Simulation summary

Formula & Symmetry & System & Theory & Remark & Result \\
\hline
the reaction HCOOH* → COOH* + H* on Ru(10-15) precovered with 2.4 Me-amd per nm² & - & 1.69 nm² cell, Me-amd: N,N'-dimethylacetamidinate & optB88-vdW//rev-vdW-DF2 & the same calculation in rev-vdW-DF2 missed its lab check on clean surfaces' barriers; no saddle, as the path falls straight to the products & energy of the proposed path's top above the adsorbed reactant 0.15 eV; energy of the proposed path's top above the separately adsorbed products 1.11 eV \\
zinc-blende GaAs & F-43m & B on Ga's site next to a vacancy of As, charge 0, spin 1/2, about Cs symmetry, nucleus: Ga with 4 As at 2.45 to 2.47 Å, 3.63 Å from the atom with the most spin, mean of 3 alike & r²SCAN on HSE06 geometries & this charge is never the stable one; the isotropic part lacks core polarization; in a test radical the isotropic part was over 25% off the all-electron value & isotropic ⁶⁹Ga hyperfine coupling a 328 MHz; axial ⁶⁹Ga hyperfine coupling b (A∥ = a + 2b) 8.47 MHz \\
4H-carborundum & - & pair made of a B dopant on a C site and a Si vacancy defect, on the hexagonal site of Si and the quasi-cubic site of C, net spin 1 μB at charge +2 and 0 μB at charge +1, in a metastable form at charge +1 & r²SCAN + one-dimensional multiphonon theory with HSE06 coupling & it has rearranged away from the named sites; a lower state was found; one charge is never the lowest (negative U); the same atoms are lower as another defect; other routes probably dominate; such values missed their lab check badly, and real capture can be far faster & direct multiphonon capture cross-section at 300 K (hole capture at charge +1) 4.2e-21 cm² \\
bare monoclinic-phase HfO₂ (001) substrate & - & Xe atom (bonded to 2 F) of intact adsorbed XeF2, coverage 0.95 per nm² & r²SCAN ΔSCF on r²SCAN+rVV10 geometries & not checked against measurements; the surface is metastable, as it has a lower form; at best metastable, as a reacted form is lower; less sure, as electrons probably drifted into a level that the hole pulls down & core-level Xe 3d5/2 binding-energy shift (relative to Xe bonded to 2 F in gaseous XeF2) -1.61 eV; final-state (screening) part of the Xe 3d5/2 shift (relative to Xe bonded to 2 F in gaseous XeF2) -2.40 eV \\
amorphous In2O3 & - & O atom (neighbours In at 2.13 Å (which has 5 O), In at 2.13 Å (5 O), In at 2.26 Å (6 O), In at 2.27 Å (6 O)), defect-free, quenched sample 5, 1 eV broadening, energy scale calibrated to ZnO's measured peak & LAK with a full core hole on r²SCAN geometries & such values missed their lab check; a learned potential made the glass & onset of the O K-edge absorption (where the cross-section reaches 0.25 Mb) 531.78 eV; centroid of the O K-edge absorption (over 528 to 548 eV) 538.29 eV; peak energy of the O K-edge absorption (1st of 3 peaks) 533.4 eV; peak energy of the O K-edge absorption (2nd of 3 peaks) 535.5 eV; peak energy of the O K-edge absorption (3rd of 3 peaks) 537.3 eV \\
w-aluminium nitride & - & pair made of a Sc dopant on an Al site and a N vacancy defect, charge 0, spin 1/2, about Cs symmetry, nucleus: Al with 4 N at 1.87 to 1.90 Å, 5.35 Å from the atom with the most spin, mean of 2 alike & r²SCAN on HSE06 geometries & - & quadrupole coupling eQVzz/h of ²⁷Al 2.03 MHz; net spin on the atom (in its Voronoi cell) 0.009 electrons \\
alpha-quartz SiO2 & P3221 & C on O's site next to interstitial K, charge 0, spin 1/2, about C1 symmetry, nucleus: O with 2 Si at 1.61 to 1.62 Å, 2.79 Å from the atom with the most spin & HSE06 & - & net p spin on the atom (in its PAW sphere) 0.018 electrons \\
nitrogen atom adsorbed on Al/Co-terminated CoAl (110) at an AlCl precoverage of 6.6 per nm² & - & 0.91 nm² cell & rev-vdW-DF2 & - & shortest bond from adsorbate N to surface Co 1.76 Å; shortest bond from adsorbate N to surface Al 2.00 Å \\
Ta & Im-3m & In migration by the vacancy mechanism, path: the lowest for long-range travel, on Ta's site, paired with a vacancy of Ta & RPBE & - & migration barrier 0.91 eV \\
initially bare Cu(111), then modified (added I: 6.1 per nm²) & - & recoil ejection of I from the surface, kick along the outward normal to the I atom, which has 3 I-Cu bonds to the surface and is outermost, 0.66 nm² cell at 0 K & r²SCAN & this method missed its lab check on differences between elements' cohesive energies & frozen-atom removal energy (to take neutral I far away with every atom frozen) 2.84 eV \\
bare La₂O₃(0001) in its hexagonal polymorph & - & ordered monolayer of the sulfonic acid C10H5F17O3S (R-SO3H → RSO3* + H*, R = 1H,1H,2H,2H-perfluorodecyl, H* on a surface anion) & optB88-vdW on rev-vdW-DF2 geometries & this kind of calculation missed its lab check; at one density or more, includes a rearrangement of the surface & packing density with the lowest energy per molecule (out of 2.49, 2.99 and 3.74) 3.74 molecules/nm² \\
IrAl & Pm-3m, no. 221 & N atoms randomly occupying interstitial sites, 11.8 per 100 lattice sites, begun on the site that a DFT search chose & PBEsol & the interstitials may not be on their most stable site; many interstitials left their starting site; not fully relaxed & root-mean-square displacement of the atoms from their lattice sites 0.28 Å; largest principal strain against the perfect crystal at equal volume (in any cell, uncertain by up to 2 points) 1.9 %; mean number of Al neighbors of an interstitial 2.6; mean number of Ir neighbors of an interstitial 2.2 \\
low-density a-InGaZnO₄ (ρ = 4.75 g/cm³) & - & Zn atom (bonded to 3 O; 3.97 Å from the defect) at an O vacancy with one H 4.1 Å away (charge +1; as H on metal; the missing O was bonded to 2 Ga and 1 Zn; the metals nearest to the vacant site are Zn at 2.0 Å, Ga at 2.5 Å, Ga at 3.3 Å, In at 3.6 Å and In at 3.7 Å) & r²SCAN & such values missed their lab check; a learned potential made the glass; includes a lasting rearrangement of the glass & quadrupole coupling C_Q of ⁶⁷Zn 49.3 MHz; field-gradient asymmetry η 0.30 \\
amorphous Ga₂O₃ (a-Ga₂O₃) & - & O atom (neighbours Ga at 1.82 Å (which has 4 O), Ga at 1.85 Å (3 O), Ga at 2.18 Å (5 O); 2.17 Å from the defect) at an O vacancy with one H 3.4 Å away (charge 0; as H on metal; the missing O was bonded to 3 Ga; the metals nearest to the vacant site are Ga at 2.2 Å, Ga at 2.4 Å, Ga at 2.6 Å, Ga at 3.1 Å and Ga at 3.3 Å) & r²SCAN & not checked against measurements; a learned potential made the glass; this form is never the stable one in HSE06 & isotropic ¹⁷O hyperfine coupling -48.4 MHz; principal ¹⁷O hyperfine value (smallest in size) -37.3 MHz; principal ¹⁷O hyperfine value (middle in size) -38.3 MHz; principal ¹⁷O hyperfine value (largest in size) -69.5 MHz \\
amorphous Ga-Zn-O with Ga:Zn = 5:1 & - & Ga atom (bonded to 4 O; 3.85 Å from the defect) at interstitial H (charge -1; as H on metal; nearest metals Ga at 1.6 Å, Ga at 2.3 Å, Ga at 2.8 Å, Ga at 2.9 Å and Zn at 3.0 Å) & HSE06 on r²SCAN geometries & such values missed their lab check; a learned potential made the glass; usually not the lowest form at this charge & quadrupole coupling C_Q of ⁷¹Ga 26.3 MHz \\
magnesium monoxide & Fm-3m, no. 225 & Li dopant on a Mg site, charge -1, atom: Mg with 6 O at 2.04 to 2.11 Å, 4.2 Å from the defect & HSE06 ΔSCF on r²SCAN geometries & such values missed their lab check, which had only other elements; the frozen core may make Mg's shifts 10 to 20% too large & core-level Mg 2p binding-energy shift (relative to the perfect crystal) -0.46 eV \\
Mo & Im-3m & cleavage through a sheet of Ir on Mo sites in the (100) plane, 2.52 Ir per nm² or 1 per 4 primitive cells of the plane, neutral cell, cut between atomic planes 1.58 Å apart & PBEsol on rescaled r²SCAN geometries & not checked against measurements; may be of another magnetic state & relaxed work of separation (both faces together) 6.45 J/m² \\
H-Ge(111) surface with each top Ge atom singly terminated & - & etch step (*Ge)GeH2Cl + H2O(g) → *GeH + GeH2Cl(OH)(g) (H2O breaking the last Ge-Ge back bond), 1.25 nm² cell & HSE06-D3(BJ)//r²SCAN+rVV10 & its k-points omit Γ, so the gap may be too wide & lowest unoccupied level of the slab (after the step, with any gaseous product gone, relative to vacuum) -3.05 eV \\
a shorted capacitor of polar (Pca21) Hf0.5Zr0.5O2 (111) between Ru(0001) electrodes & - & 6 cation planes thick, ordered alloy, hcp Ru strained to fit the film, abrupt single-domain model, polarization counted from cubic fluorite, with In in place of all the outermost cations and 1/2 O removed for each outermost cation at its top interface, at the bottom electrode & RPBE on r²SCAN+rVV10 geometries & the same calculation in r2SCAN+rVV10 missed its lab check; includes any change in the interface's bonding & change in the electron barrier on polarization switching (pointing away from the electrode minus toward it) -0.10 eV \\
non-crystalline Al₂O₃ carrying 7.2 OH per nm² of surface & - & O atom (bonded to C and Si; one of 2 alike) of intact adsorbed (3-aminopropyl)triethoxysilane, coverage 0.45 per nm² & r²SCAN on r²SCAN+rVV10 geometries & one small patch, and a learned potential made the glass; the surface is metastable, as it has a lower form & Bader charge of O (ground state) -1.41 e; Bader charge of O (with the core hole, counting its charge) -0.79 e; adsorbate's gain of Bader electrons with the core hole (which overstates the charge transfer) 0.07; range of the initial-state O 1s shifts over the like atoms (highest less lowest) 0.14 eV \\
thermal ALD of MoSi2 on Mo/Si-terminated tetragonal MoSi2(110) from MoCl5, then Si3H8 & - & doses: 10 Pa for 2 s then 100 Pa for 10 s, with 5 s purges & a mean-field microkinetic model on optB88-vdW//rev-vdW-DF2 (worse than guessing on published processes) & this model missed its lab check; some by-products' volatility is assumed; no growth of MoSi2; that may be false, as this functional puts deposition too far uphill; the amount may depend on the film's assumed reach & net Mo growth per cycle (100 °C) 0.00 atoms/nm²; net Si growth per cycle (100 °C) 0.00 atoms/nm²; net Mo growth per cycle (200 °C) 0.00 atoms/nm²; net Si growth per cycle (200 °C) 0.00 atoms/nm²; net Mo growth per cycle (300 °C) 0.087 atoms/nm²; net Si growth per cycle (300 °C) 0.17 atoms/nm² \\
aqueous-phase deprotonation step [Ag(C₅H₇O₂)(H₂O)₂] → [Ag(C₅H₇O₂)(OH)]⁻ + H₂O + H⁺ & - & ligand, in any protonation state: acetylacetonate & r²SCAN-D4/SMD//B3LYP-D4 with 12 explicit outer waters & the same calculation in ωB97M-V/SMD missed its lab check; the method's mean absolute error on like measurements is 2.6 log units & pKa at 25 °C 7.4 \\
bare (110) surface of NiAl & - & ordered monolayer of the phosphonic acid C6H2F5O3P (R-PO(OH)2 → RPO3H* + ½ H2, R = pentafluorophenyl), 4.33 molecules per nm², 2 per cell & optB88-vdW on rev-vdW-DF2 geometries & this kind of calculation missed its lab check; such changes were mostly too negative; noisy by about 0.05 eV & change in work function on coating -0.40 eV \\
niobium subnitride & P-31m, no. 162 & interstitial Ti atom & optB86b-vdW on r²SCAN geometries & not checked against measurements & solution energy (against bulk Ti) 5.76 eV \\